Simulation summary

Within PBE, the (010) surface of SnGe2N4 in P21/m (4.8 Å film) is found to have an ionisation energy of 5.9 eV.